Simulation summary

- Zr3S2Se4 in #156, substitutional P impurity at the S site (PS) (site 2 of 2), with 25% phosphorus: rVV10 (remark: doubtful) net spin magnetization integrated over the cell 0.082 μ_B, maximum atom-resolved spin moment 0.029 μ_B
- Co2NiAg in #123, substitutional Zn impurity at the Ni site (ZnNi), 1/8 substitution: DFT (PBEsol) (remark: doubtful) net spin magnetization integrated over the cell 30.76 μ_B
- Al4N3P in Cmc21, O substituting for N (site 1 of 2), 1 in 18: DFT (r2SCAN) net spin magnetization integrated over the cell 1 μ_B, maximum atom-resolved spin moment 0.089 μ_B
- calcium nitride (Ca3N2) in #12, substitutional C impurity at the N site (CN) (site 2 of 3), 1/12 substitution: DFT (PBEsol) net spin magnetization integrated over the cell 1 μ_B
- Mn2SnF6 in #162, neutral Mn vacancy (VMn), 27-site supercell: DFT (r2SCAN) net spin magnetization integrated over the cell 25 μ_B, maximum atom-resolved spin moment 4.354 μ_B
- BaNiSe2O8 in #148, neutral interstitial O (O_i), 36-site supercell: DFT (PBEsol) net spin magnetization integrated over the cell 6 μ_B, maximum atom-resolved spin moment 1.576 μ_B
- ilmenite nickel titanate, substitutional Rh impurity at the Ni site (RhNi), 1/8 substitution: DFT (r2SCAN) (remark: not the ground state; doubtful) net spin magnetization integrated over the cell 13 μ_B
- BeZn3S2Se2 in #35, neutral Zn vacancy (VZn) (site 2 of 2), 32-site supercell: PBEsol+D3(BJ) (remark: doubtful: the moment doesn't fit the electron count, so bands are partly filled on this k-mesh) net spin magnetization integrated over the cell 0.845 μ_B, maximum atom-resolved spin moment 0.089 μ_B
- Cr2Ti2NbN5 in #107, neutral Cr vacancy (VCr) (site 2 of 2), 50-site supercell: DFT (r2SCAN) (remark: not the ground state; doubtful) net spin magnetization integrated over the cell 24.57 μ_B
- Cd2InSbO6 in #146, substitutional Li impurity at the Cd site (LiCd) (3-fold site), 1/6 substitution: DFT (r2SCAN) (remark: doubtful: the moment doesn't fit the electron count, so bands are partly filled on this k-mesh) net spin magnetization integrated over the cell 0.864 μ_B, maximum atom-resolved spin moment 0.119 μ_B
- Al2TaNbO8 in Cm, P substituting for O (site 6 of 8), 4.17% P: DFT (PBEsol) net spin magnetization integrated over the cell 1 μ_B, maximum atom-resolved spin moment 0.280 μ_B
- KAs4O6Br in #191, neutral interstitial Br (Br_i), 36-site supercell: r2SCAN+rVV10 net spin magnetization integrated over the cell 1 μ_B, maximum atom-resolved spin moment 0.390 μ_B
- FePt2Ni in #123, substitutional Ru impurity at the Pt site (RuPt), 1/16 substitution: DFT (PBEsol) (remark: doubtful) net spin magnetization integrated over the cell 37.6 μ_B
- TiMnO4 in P21/c, neutral Mn vacancy, 36-atom cell: DFT (PBEsol) (remark: doubtful: the moment doesn't fit the electron count, so bands are partly filled on this k-mesh) net spin magnetization integrated over the cell 0.707 μ_B, maximum atom-resolved spin moment 2.158 μ_B
- Al4PAs3 in #156, substitutional Si impurity at the As site (SiAs) (site 2 of 3), 1/12 substitution: DFT (PBEsol) (remark: doubtful: the moment doesn't fit the electron count, so bands are partly filled on this k-mesh) net spin magnetization integrated over the cell 0.555 μ_B, maximum atom-resolved spin moment 0.112 μ_B
- Cr2Si2O7 in C2/m, neutral O vacancy (site 3 of 3), 33-atom cell: DFT (PBEsol) (remark: not the ground state) net spin magnetization integrated over the cell 18 μ_B, maximum atom-resolved spin moment 2.666 μ_B
- orthorhombic copper germanate, substitutional Te impurity at the Cu site (TeCu), 1/8 substitution: PBEsol+SOC (remark: not the ground state; doubtful) net spin magnetization integrated over the cell 1.002 μ_B, maximum atom-resolved spin moment 0.556 μ_B, maximum absolute m_orb over all atomic sites 0.041 μ_B
- KBiSeTe in #160, substitutional Sb impurity at the Se site (SbSe), 1/7 substitution: PBEsol+D3 (remark: doubtful: the moment doesn't fit the electron count, so bands are partly filled on this k-mesh) net spin magnetization integrated over the cell 0.735 μ_B, maximum atom-resolved spin moment 0.258 μ_B
- Sc4InGa3N8 in P3m1, neutral N vacancy (site 8 of 8), 48-atom cell: DFT (r2SCAN) net spin magnetization integrated over the cell 1 μ_B, maximum atom-resolved spin moment 0.072 μ_B
- InNbO3, neutral In vacancy (VIn) in a sheet, 30-site supercell: MS0 net spin magnetization integrated over the cell 1 μ_B
- BaB2GeO6 in #148, substitutional P impurity at the O site (PO), 1/24 substitution: DFT (PBEsol) net spin magnetization integrated over the cell 1 μ_B, maximum atom-resolved spin moment 0.293 μ_B
- ZnSnSb2 in I-42d, Si substituting for Zn, 1 in 8: vdW-DF2 (remark: doubtful) net spin magnetization integrated over the cell 0.433 μ_B, maximum atom-resolved spin moment 0.019 μ_B
- iron vanadate-IV, neutral vanadium on the Fe site, 24-site supercell: DFT (r2SCAN) (remark: not the ground state; doubtful: the moment doesn't fit the electron count, so bands are partly filled on this k-mesh) net spin magnetization integrated over the cell 15.89 μ_B, maximum atom-resolved spin moment 3.904 μ_B
- epsilon-indium monoselenide, substitutional B impurity at the Se site (BSe) (site 2 of 2), 1/16 substitution: r2SCAN+D3(BJ) net spin magnetization integrated over the cell 1 μ_B
- chalcopyrite cadmium silicon phosphide, substitutional Ti impurity at the Cd site (TiCd), 1/10 substitution: mBJ net spin magnetization integrated over the cell 2 μ_B, maximum atom-resolved spin moment 1.382 μ_B
- inverse spinel magnesium orthotitanate in #74, neutral O vacancy (VO) (next to 3 Mg and 1 Ti), 28-site supercell: DFT (PBEsol) (remark: doubtful: the moment doesn't fit the electron count, so bands are partly filled on this k-mesh) net spin magnetization integrated over the cell 1.334 μ_B, maximum atom-resolved spin moment 0.149 μ_B
- SrIr2O6 in #162, substitutional Pt impurity at the Ir site (PtIr), 1/6 substitution: DFT (PBEsol) (remark: doubtful: two programs disagree under PBEsol) net spin magnetization integrated over the cell 4.301 μ_B
- KZnP in #194, substitutional Sn impurity at the P site (SnP), 1/8 substitution: r2SCAN+rVV10 (remark: doubtful: the moment doesn't fit the electron count, so bands are partly filled on this k-mesh) net spin magnetization integrated over the cell 0.556 μ_B, maximum atom-resolved spin moment 0.098 μ_B
- Mg3Cd3S4Te2 in #8, neutral interstitial Mg (Mg_i), 36-site supercell: MS0 (remark: doubtful) net spin magnetization integrated over the cell 0.165 μ_B, maximum atom-resolved spin moment 0.026 μ_B
- CrPd14Ag in #123, substitutional In impurity at the Pd site (InPd) (site 1 of 5), 1/28 substitution: hybrid DFT (HSE06) (remark: doubtful) net spin magnetization integrated over the cell 1.141 μ_B
- pyrite-type platinum pernitride, substitutional Mn impurity at the Pt site (MnPt), with 12.5% manganese: mBJ net spin magnetization integrated over the cell 3 μ_B, maximum atom-resolved spin moment 2.799 μ_B
- monoclinic aluminum niobate, substitutional P impurity at the O site (PO) (site 1 of 4), 1/32 substitution: GAM net spin magnetization integrated over the cell 1 μ_B, maximum atom-resolved spin moment 0.358 μ_B